Computed values

Q: What does r2SCAN on HSE06 geometries give for a substitutional sodium dopant in diamond (carbon) (charge -1, spin 1, about C2v symmetry, nucleus: C with 4 C at 1.52 to 1.55 Å, 2.24 Å from the atom with the most spin, mean of 2 alike) (remark: in a test radical the isotropic part was over 25% off the all-electron value)?
A: The ¹³C isotropic hyperfine parameter a_iso is 23.3 MHz and the dipolar ¹³C hyperfine coupling constant T (A∥ = a_iso + 2T) is 2.47 MHz.